Calculated properties

With PBEsol, we obtain for Au6 cluster adsorbed on clean TiN(100) (unreacted with the surface) (remark: the same calculation in r2SCAN+rVV10 missed its lab check; a larger cell may hold a lower, longer shape) an energy of the heaped or upright form less the flat-lying form of 0.72 eV. With r2SCAN+rVV10, we obtain for a cluster of 5 Rh atoms on α-cristobalite SiO$_{2}$(101) with 4.9 surface F per nm² (unreacted with the surface) (remark: this method missed its lab check; rests on an intact structure that is metastable against reacting with the surface) an energy of the heaped or upright form less the flat-lying form of -1.52 eV. Calculations on a 3-atom Ru cluster on bare ZrN(100) (unreacted with the surface) with PBEsol (remark: the same calculation in r2SCAN+rVV10 missed its lab check) yield an energy of the heaped or upright form less the flat-lying form of 1.13 eV. Calculations on adsorbed Al cluster of size n = 6 on W(110) (unreacted with the surface) with RPBE (remark: the same calculation in r2SCAN+rVV10 missed its lab check) yield an energy of the heaped or upright form less the flat-lying form of 0.93 eV.